Computed values

compound; space group; case; theory; remark; result
CaInLi2S4; #121; in the CaAg2InS4 lattice; BEEF-vdW; -; near-Fermi-level density of states (DOS, window half-width ≈ 0.2 eV) 1.007 states/eV per atom
PSb3Sc4; #65; -; PBEsol; -; softest optical mode frequency at q = 0 (negative if unstable) 78.88 cm-1
AsMnS4; #12; -; r2SCAN; -; net magnetic moment μ 0.4 μ_B/atom
LiSrCuCl6; P312; -; r2SCAN; -; heat of formation -1.6 eV atom⁻¹
HgPbSTe; #25; -; r2SCAN; -; "density 6.622 g/cm3; mean NN distance 2.789 Å; cell length a 4.507 Å; unit-cell edge length b 4.794 Å; c 13.18 Å; average nearest-neighbor distance at the 4-coordinate Pb site 2.922 Å"
InN4Sc2Y; #8; -; PBEsol; -; heat of formation -1.4 eV atom⁻¹
Sc2AlGaN4; C2/m; -; HSE06; doubtful; conduction-band effective mass 0.42 m_0
As3CsMg4; #123; -; rSCAN; -; mean atomic volume 27 Å³/atom
C2PSeTi4; #187; -; r2SCAN; -; "cell length a 3.227 Å; c 11.53 Å; density 5.196 g/cm3; mean NN distance 2.270 Å"
AlBi2In; #59; -; HSE06; -; calculated VBM–CBM gap 0.0 eV
AlGaZr; #129; -; MACE-MPA-0 (machine-learned potential); -; mean atomic volume 18 Å³/atom
KSSeTl; #24; -; evGW@r2SCAN; -; calculated minimum direct band gap 2.134 eV
WAs2; P6422; -; PBEsol; -; softest optical mode frequency at q = 0 (negative if unstable) -85.80 cm-1
HfS6Se4Sn4; #156; under biaxial strain of -0.75% in the (0001) plane; r2SCAN+D3(BJ); -; softest optical mode frequency at q = 0 (negative if unstable) 12.80 cm-1
alpha-AgGaO2; -; -; PBEsol on HSE06 bands + spin-orbit coupling; -; "mobility of holes parallel to the basal plane at T = 300 K 28.99 cm2/V·s; out-of-plane (c-axis) hole mobility at 300 K 26.79 cm2/V·s; longitudinal hole mobility μh (along the stress, T = 300 K) 28.99 cm2/V·s; average μh normal to the stress axis at 300 K 27.89 cm2/V·s"
Ag4PdY; #160; -; r2SCAN+SOC; -; near-Fermi-level density of states (DOS, window half-width ≈ 0.2 eV) 0.534 states/eV per atom